Simulation summary

| Formula | Case | Theory | Remark | Result |
|---|---|---|---|---|
| clean RuAl(110) slab | surface Al atom (bonded to 6 Ru and 3 Al, and to Ni of the adsorbate; 0.1 Å below the adsorbate-free surface's top heavy atom; one of 2 alike) beside intact adsorbed NiCp2, at a coverage of 1.00/nm² | RPBE ΔSCF on r2SCAN+rVV10 geometries | its lab check passed, but had no case like this; partly dissociated, with a bond stretched by over 18% | core-level Al 2p3/2 binding-energy shift (relative to the substrate's own line) 0.02 eV |
| hydroxylated α-Al2O3(0001) (15.3 bridging OH/nm²) | Al atom (bonded to 3 C, and to O of the surface) of intact adsorbed Al(iBu)3, at a coverage of 0.73/nm² | PBEsol ΔSCF on r2SCAN+rVV10 geometries | its lab check passed, but had no case like this | core-level Al 2p3/2 binding-energy shift (relative to the substrate's own line) -0.68 eV |
| partially F-terminated AlN(0001) (three F to every four top Al atoms) | Al atom (bonded to 3 C, and to F of the surface) of intact adsorbed AlMe3, at a coverage of 1.00/nm² | PBEsol ΔSCF on r2SCAN+rVV10 geometries | its lab check passed, but had no case like this; the slab has an unscreened polarization field; the slab's own field lowers the top's lines by roughly 0.55 eV against the substrate's; a bond of the surface opens | core-level Al 2p3/2 binding-energy shift (relative to the substrate's own line) 0.73 eV |
| bare monoclinic HfO2(-111) | Al atom (bonded to 3 C, and to O of the surface) of intact adsorbed AlMe3, coverage 0.76 per nm² | r2SCAN ΔSCF on r2SCAN+rVV10 geometries | not checked against measurements | core-level Al 2p3/2 binding-energy shift (relative to Al bonded to 3 C in gaseous AlMe3) -1.83 eV; initial-state part of the Al 2p3/2 shift (relative to Al bonded to 3 C in gaseous AlMe3) -0.44 eV; final-state (screening) part of the Al 2p3/2 shift (relative to Al bonded to 3 C in gaseous AlMe3) -1.39 eV |